Calculated properties

G0W0@ωB97X-D3(BJ)//ωB97X-D3(BJ) gives gaseous ZrCl3(OtBu) (name: (tert-butoxo)trichlorozirconium) (remark: not checked against measurements) a BE of occupied level 19 (levels counted from the highest, degeneracies grouped) of 30.7 eV and a BE of occupied level 20 (levels counted from the highest, degeneracies grouped) of 38.5 eV.

G0W0@ωB97X-D3(BJ)//ωB97X-D3(BJ) predicts that gaseous YCl2(NEtMe) (name: dichloro(ethylmethylamido)yttrium) (remark: not checked against measurements) has a BE of occupied level 19 (levels counted from the highest, degeneracies grouped) of 33.0 eV.

G0W0@ωB97X-D3(BJ)//ωB97X-D3(BJ) predicts that gaseous Co(C2Me2)(CO)2(NO) (name: (2-butyne)dicarbonyl(nitrosyl)cobalt) (remark: not checked against measurements; spin-contaminated) has a BE of occupied level 19 (levels counted from the highest, degeneracies grouped) of 15.2 eV, a BE of occupied level 20 (levels counted from the highest, degeneracies grouped) of 15.4 eV, a BE of occupied level 21 (levels counted from the highest, degeneracies grouped) of 15.7 eV, a BE of occupied level 22 (levels counted from the highest, degeneracies grouped) of 15.9 eV, a BE of occupied level 23 (levels counted from the highest, degeneracies grouped) of 16.1 eV and a BE of occupied level 24 (levels counted from the highest, degeneracies grouped) of 16.3 eV.

G0W0@ωB97X-D3(BJ)//ωB97X-D3(BJ) predicts that gaseous MoCp2(OMe) (name: bis(cyclopentadienyl)(methoxo)molybdenum) (remark: not checked against measurements) has a BE of occupied level 19 (levels counted from the highest, degeneracies grouped) of 14.4 eV, a BE of occupied level 20 (levels counted from the highest, degeneracies grouped) of 17.6 eV, a BE of occupied level 21 (levels counted from the highest, degeneracies grouped) of 18.0 eV, a BE of occupied level 22 (levels counted from the highest, degeneracies grouped) of 18.3 eV, a BE of occupied level 23 (levels counted from the highest, degeneracies grouped) of 20.8 eV and a BE of occupied level 24 (levels counted from the highest, degeneracies grouped) of 22.6 eV.

G0W0@ωB97X-D3(BJ)//ωB97X-D3(BJ) predicts that gaseous Si(CH2Ph)(OMe)3 (name: (benzyl)trimethoxysilane) has a BE of occupied level 19 (levels counted from the highest, degeneracies grouped) of 19.0 eV and a BE of occupied level 20 (levels counted from the highest, degeneracies grouped) of 19.6 eV.

G0W0@ωB97X-D3(BJ)//ωB97X-D3(BJ) gives gaseous Mn(CF3)(CO)5 (name: pentacarbonyl(trifluoromethyl)manganese) (remark: not checked against measurements) a BE of occupied level 19 (levels counted from the highest, degeneracies grouped) of 36.7 eV and a BE of occupied level 20 (levels counted from the highest, degeneracies grouped) of 39.4 eV.

G0W0@ωB97X-D3(BJ)//ωB97X-D3(BJ) predicts that gaseous SiEt(NMe2)3 (name: tris(dimethylamino)(ethyl)silane) has a BE of occupied level 19 (levels counted from the highest, degeneracies grouped) of 20.0 eV.

G0W0@ωB97X-D3(BJ)//ωB97X-D3(BJ) gives gaseous Ni(EtCp)2 (name: bis(ethylcyclopentadienyl)nickel) (remark: not checked against measurements) a BE of occupied level 19 (levels counted from the highest, degeneracies grouped) of 13.5 eV, a BE of occupied level 20 (levels counted from the highest, degeneracies grouped) of 13.5 eV, a BE of occupied level 21 (levels counted from the highest, degeneracies grouped) of 13.7 eV, a BE of occupied level 22 (levels counted from the highest, degeneracies grouped) of 13.8 eV, a BE of occupied level 23 (levels counted from the highest, degeneracies grouped) of 14.3 eV and a BE of occupied level 24 (levels counted from the highest, degeneracies grouped) of 14.3 eV.

G0W0@ωB97X-D3(BJ)//ωB97X-D3(BJ) gives gaseous CoCp(thf) (name: (cyclopentadienyl)(tetrahydrofuran)cobalt) (remark: not checked against measurements) a BE of occupied level 19 (levels counted from the highest, degeneracies grouped) of 13.8 eV, a BE of occupied level 20 (levels counted from the highest, degeneracies grouped) of 15.1 eV, a BE of occupied level 21 (levels counted from the highest, degeneracies grouped) of 15.8 eV, a BE of occupied level 22 (levels counted from the highest, degeneracies grouped) of 15.9 eV, a BE of occupied level 23 (levels counted from the highest, degeneracies grouped) of 16.5 eV and a BE of occupied level 24 (levels counted from the highest, degeneracies grouped) of 16.9 eV.

G0W0@ωB97X-D3(BJ)//ωB97X-D3(BJ) gives gaseous VCl3(SH) (name: trichloro(sulfanyl)vanadium) (remark: not checked against measurements) a BE of occupied level 19 (levels counted from the highest, degeneracies grouped) of 25.3 eV.

G0W0@ωB97X-D3(BJ)//ωB97X-D3(BJ) predicts that gaseous IrO2Br2 (name: dibromodioxoiridium) (remark: not checked against measurements) has a BE of occupied level 19 (levels counted from the highest, degeneracies grouped) of 16.4 eV, a BE of occupied level 20 (levels counted from the highest, degeneracies grouped) of 16.6 eV, a BE of occupied level 21 (levels counted from the highest, degeneracies grouped) of 24.9 eV, a BE of occupied level 22 (levels counted from the highest, degeneracies grouped) of 29.3 eV, a BE of occupied level 23 (levels counted from the highest, degeneracies grouped) of 30.0 eV and a BE of occupied level 24 (levels counted from the highest, degeneracies grouped) of 30.7 eV.

G0W0@ωB97X-D3(BJ)//ωB97X-D3(BJ) predicts that gaseous RuMeF2 (name: difluoro(methyl)ruthenium) (remark: not checked against measurements) has a BE of occupied level 19 (levels counted from the highest, degeneracies grouped) of 35.6 eV.

G0W0@ωB97X-D3(BJ)//ωB97X-D3(BJ) predicts that gaseous RhCp(CO)(OH2) (name: aqua(carbonyl)(cyclopentadienyl)rhodium) (remark: not checked against measurements) has a BE of occupied level 19 (levels counted from the highest, degeneracies grouped) of 22.3 eV, a BE of occupied level 20 (levels counted from the highest, degeneracies grouped) of 26.7 eV and a BE of occupied level 21 (levels counted from the highest, degeneracies grouped) of 33.5 eV.

G0W0@ωB97X-D3(BJ)//ωB97X-D3(BJ) gives gaseous Mn(EtCp) (name: (ethylcyclopentadienyl)manganese) (remark: not checked against measurements) a BE of occupied level 19 (levels counted from the highest, degeneracies grouped) of 13.9 eV, a BE of occupied level 20 (levels counted from the highest, degeneracies grouped) of 14.6 eV, a BE of occupied level 21 (levels counted from the highest, degeneracies grouped) of 15.4 eV, a BE of occupied level 22 (levels counted from the highest, degeneracies grouped) of 16.7 eV, a BE of occupied level 23 (levels counted from the highest, degeneracies grouped) of 17.6 eV and a BE of occupied level 24 (levels counted from the highest, degeneracies grouped) of 18.0 eV.

G0W0@ωB97X-D3(BJ)//ωB97X-D3(BJ) gives gaseous MnCp(OH) (name: (cyclopentadienyl)(hydroxo)manganese) (remark: not checked against measurements) a BE of occupied level 19 (levels counted from the highest, degeneracies grouped) of 22.6 eV, a BE of occupied level 20 (levels counted from the highest, degeneracies grouped) of 27.0 eV and a BE of occupied level 21 (levels counted from the highest, degeneracies grouped) of 29.0 eV.

G0W0@ωB97X-D3(BJ)//ωB97X-D3(BJ) predicts that gaseous SiCl2(OSiMe3) (name: dichloro(trimethylsiloxo)silicon) (remark: not checked against measurements) has a BE of occupied level 19 (levels counted from the highest, degeneracies grouped) of 22.4 eV, a BE of occupied level 20 (levels counted from the highest, degeneracies grouped) of 23.3 eV, a BE of occupied level 21 (levels counted from the highest, degeneracies grouped) of 25.1 eV, a BE of occupied level 22 (levels counted from the highest, degeneracies grouped) of 25.7 eV and a BE of occupied level 23 (levels counted from the highest, degeneracies grouped) of 31.0 eV.

G0W0@ωB97X-D3(BJ)//ωB97X-D3(BJ) gives gaseous AlCl(NHtBu) (name: (tert-butylamido)chloroaluminium) (remark: not checked against measurements) a BE of occupied level 19 (levels counted from the highest, degeneracies grouped) of 24.5 eV and a BE of occupied level 20 (levels counted from the highest, degeneracies grouped) of 27.4 eV.

G0W0@ωB97X-D3(BJ)//ωB97X-D3(BJ) gives gaseous Nb(NtBu)Br (name: bromo(tert-butylimido)niobium) (remark: not checked against measurements) a BE of occupied level 19 (levels counted from the highest, degeneracies grouped) of 39.0 eV.

G0W0@ωB97X-D3(BJ)//ωB97X-D3(BJ) predicts that gaseous WCl5(OiPr) (name: pentachloro(isopropoxo)tungsten) (remark: not checked against measurements) has a BE of occupied level 19 (levels counted from the highest, degeneracies grouped) of 24.6 eV, a BE of occupied level 20 (levels counted from the highest, degeneracies grouped) of 25.0 eV, a BE of occupied level 21 (levels counted from the highest, degeneracies grouped) of 25.0 eV, a BE of occupied level 22 (levels counted from the highest, degeneracies grouped) of 25.4 eV and a BE of occupied level 23 (levels counted from the highest, degeneracies grouped) of 32.1 eV.

G0W0@ωB97X-D3(BJ)//ωB97X-D3(BJ) predicts that gaseous MoCpMe(CO)3 (name: tricarbonyl(cyclopentadienyl)(methyl)molybdenum) (remark: not checked against measurements) has a BE of occupied level 19 (levels counted from the highest, degeneracies grouped) of 23.2 eV, a BE of occupied level 20 (levels counted from the highest, degeneracies grouped) of 27.5 eV and a BE of occupied level 21 (levels counted from the highest, degeneracies grouped) of 34.0 eV.